Computed values

According to HSE06 hybrid DFT, Ba4PdF10 in I4/m (no spin) has a formation energy per atom of -3.46 eV per atom.